Calculated properties

Crystal; Symmetry; Functional; Fermi-level density of states g(E_F) in the presence of SOC [per eV per atom]
VAuGa; P2_1/m, #11; DFT (r2SCAN); 0.29
Ca6Cu2Sn; Immm; DFT (r2SCAN); 0.50